CsBS₂ in Immm / PET-OMat-S (machine-learned potential) / average volume per atom 27 A^3/atom
TaTi₃C₂V₂ in Pmm2 / r2SCAN meta-GGA / average volume per atom 14 A^3/atom
Pt2Ag5Au5 in Pmmm / EAM (force field) / average volume per atom 16 A^3/atom
Co₂PdCu₂ in C2/m / PET-OMat-S (machine-learned potential) / average volume per atom 12 A^3/atom